First-principles data

* LaIrGe₂ in Cmcm, (001) facet, 4.4-Å-thick slab: HSE06 WF 3.89 eV
* Ga in Cmcm, (110) facet, 10.5-Å-thick slab: SOGGA WF 4.15 eV [expt.: Ga (Cmce): work function = 4.32 eV (polycrystal, photoelectric effect)]
* Ir₄PtAl₅ in P4/mmm, (110) facet, 4.1-Å-thick slab: LDA WF 5.16 eV
* HfAgGe₂ in P4/nmm, (100) facet, 9.6-Å-thick slab: HSE06 WF 4.52 eV
* Y₂Pd₂Al in P4/mbm, (100) facet, 11.1-Å-thick slab: PBEsol WF 3.18 eV
* Fe2CoPtB2 in Fmm2, (110) surface, 3.7 Å film: HISS (remark: doubtful: the run may have ended in a false, metastable or unconverged electronic or spin state) WF 4.49 eV
* Ag₈Al in I4/mmm, (100) facet, 12.8-Å-thick slab: PBEsol WF 4.30 eV
* PdAuCuSn2 in P3m1, (11-20) surface, 4.4 Å film: AM05 WF 3.97 eV
* VMo in Fd3̄m, (001) facet, 10.6-Å-thick slab: r²SCAN WF 3.57 eV
* Sc₂ZnAl₂ in P4/mbm, (100) facet, 6.5-Å-thick slab: SG4 WF 3.39 eV
* HfZr₂N in Immm, (010) facet, 4.4-Å-thick slab: v2-sregTM WF 3.37 eV
* Pd₈CuSi₂ in Immm, (001) facet, 17.1-Å-thick slab: PBEsol WF 5.12 eV